1. O vacancy with added H near the interface of orthorhombic Hf0.5Zr0.5O2(100) on amorphous SiO2, 1.9 angstroms inside the SiO2 (amorphous) from interface 1: r²SCAN (remark: one site in one model; a metastable level in HSE06; the same calculation in HSE06 missed its lab check) position of the 0/-1 level above the valence-band top of orthorhombic Hf0.5Zr0.5O2 1.81 eV
2. interstitial oxygen close to the interface of o-Hf0.5Zr0.5O2(100) with amorphous Al2O3, on the a-Al2O3 side, 4.4 Å from interface 1, bonds to Al: 3 at charge 0, 3 at charge -2: HSE06 (remark: one site in one model; a metastable level; the defect moves or rebonds away from this site; a charge may be bound only by the small cell; its depth differs with its charge; this method missed its lab check) position of the 0/-1 level above the valence-band top of orthorhombic Hf0.5Zr0.5O2 3.03 eV, trap depth ε(0/-1) below the o-Hf0.5Zr0.5O2 CBM 2.54 eV, thermodynamic charge-state transition energy (0/-1) measured from the valence band top of amorphous Al2O3 2.60 eV, Ec − E(0/-1), amorphous Al2O3 2.84 eV